With PBEsol, we obtain for Y3ScGa4O12 [Pm] a bulk modulus of 194 GPa.
Calculations on Mo2SnB [R3m] (in the Mo2SnC lattice) with r²SCAN yield a mean distance to the nearest neighbour of 2.346 Å and a mean distance from the B site to its 6 nearest neighbours of 2.178 Å.
Calculations on FrTlMnF5 [Pmmm] with HSE06 yield a calculated band gap of 4.16 eV.
Calculations on Ga2Al5As4Bi3 [R3m] with PET-OMAD-S (machine-learned potential) yield an elastic constant C44 of 22.90 GPa, a Poisson's ratio (Hill average) of 0.295, a longitudinal speed of sound in a polycrystal of 3.966 km/s, a transverse speed of sound in a polycrystal of 2.140 km/s and an elastic Debye temperature of 238.8 K.
Calculations on Nb2Pd2GeSi [Pmc21] with HSEsol yield a volume of 15.0 Å³/atom.
Calculations on FeCo2Ni [I-4m2] (+1.6% biaxial strain in the (001) plane) with PBEsol yield a lattice constant a of 3.548 Å, a lattice constant c of 6.792 Å, a density of 9.029 g/cm³, a mean distance to the nearest neighbour of 2.456 Å, a shortest distance from Ni to its first shell of neighbours of 2.456 Å and a longest distance from Ni to its first shell of neighbours of 2.509 Å.
With MACE-MPA-0 (machine-learned potential), we obtain for SrBaO4 [C2/m] a bulk modulus of 81 GPa.
With r2SCAN+D3(BJ), we obtain for C3H20N4Se10 [Fmm2] (remark: doubtful) a hole mass (harmonic mean over directions) of 2.728 m_e.